gaseous Bi(OtBu)⁻, doublet, anion of: (tert-butoxo)bismuth by ωB97X-D3(BJ) => d(Bi–O) 2.164 Å